With PBEsol, we obtain for orthorhombic SnGe3O8 [Immm, orthorhombic] a mean interatomic distance between germanium and its 6 nearest neighbouring atoms of 1.915 Å.